Computed values

With rev-vdW-DF2//r²SCAN+rVV10, we obtain for the etch step (*O)3Si(OH) + HCl(g) → (*O)2SiCl(OH) + *OH (HCl breaking the Si-O back bond) on hydroxylated (101) surface of α-cristobalite SiO2 with 4.9 single silanol groups nm⁻² (1.63 nm² cell) (remark: not checked against measurements) an E_ads before reaction (negative = bound) of -0.40 eV, a reaction energy from the separated reactants to the product of 0.94 eV and a product energy relative to the isolated reactants, at the most favourable site found of 0.09 eV.

With HSE06-D3(BJ)//r²SCAN+rVV10 with a ωB97M-V cluster correction, we obtain for the etch step (*Si)(*SiF)2SiF + HF(g) → (*Si)(*SiF)SiF2 + *SiHF (HF breaking the Si-Si chain bond) on Si(110):F (1 F per top Si) (1.25 nm² cell) (remark: not checked against measurements) an adsorption energy E_ads before reaction (negative = exothermic) of -0.22 eV and a reaction energy from separated reactants to product of -0.33 eV.